Al3Sc (Pm-3m), free-standing 0.61 nm thick (100) film, 3 atomic layers, both faces Al-terminated, with 6 Cl atoms/nm² adsorbed in an ordered layer on the top face, 300 K, current along [010] / PBEsol on rescaled r²SCAN geometries (remark: not checked against measurements) / ballistic electrical conductance per unit transverse length: 5.13 G₀/nm / area-specific ballistic conductance G_bal/A: 0.650 ×10¹⁵ S/m² / ballistic conductance per area normalized to the bulk value: 1.11 / electrical conductivity normalized to the bulk value for the same constant relaxation time: 0.874 / ballistic conductance normalized to the clean-film value in the same crystallographic direction: 0.904
TiSi2 (Cmcm), unsupported (010) film with a thickness of 0.9 nm, made, slab of 6 atomic planes cleaved to leave Si 1.99 Å above the underlying Ti plane on each face, conduction along [100] at 300 K / RPBE on rescaled r²SCAN geometries (remark: not checked against measurements) / ballistic electrical conductance per unit transverse length: 9.76 G₀/nm / area-specific ballistic conductance G_bal/A: 0.831 ×10¹⁵ S/m² / ballistic conductance per area normalized to the bulk value: 2.33 / electrical conductivity normalized to the bulk value for the same constant relaxation time: 1.92
MoP (P-6m2), unsupported (0001) film with a thickness of 0.48 nm, made, 3 atomic layers, Mo-terminated on both sides, T = 300 K, transport along [1-100] / r²SCAN (remark: not checked against measurements) / ballistic conductance per unit width for a Fermi level shift of -0.2 eV: 8.11 G₀/nm / ballistic conductance per unit width for a Fermi level shift of -0.1 eV: 7.35 G₀/nm / ballistic conductance per unit width for a Fermi level shift of +0.1 eV: 7.64 G₀/nm / ballistic conductance per unit width for a Fermi level shift of +0.2 eV: 7.99 G₀/nm
NiAl (Pm-3m), free-standing 1.07 nm thick (111) film, 13 atomic layers, both faces Al-terminated, with 7.1 Cl atoms/nm² adsorbed in an ordered layer on the top face, 300 K, current along [10-1] / PBEsol on rescaled r²SCAN geometries (remark: not checked against measurements) / ballistic electrical conductance per unit transverse length: 9.45 G₀/nm / area-specific ballistic conductance G_bal/A: 0.682 ×10¹⁵ S/m² / ballistic conductance per area normalized to the bulk value: 0.661 / electrical conductivity normalized to the bulk value for the same constant relaxation time: 0.511 / ballistic conductance normalized to the clean-film value in the same crystallographic direction: 0.997